Calculated properties

Nb6RhPt in P4/mmm by PET-MAD-S 1.6 (machine-learned potential) => C11 131.1 GPa, C12 263.6 GPa, C13 126.8 GPa, C33 201.9 GPa, C44 24.10 GPa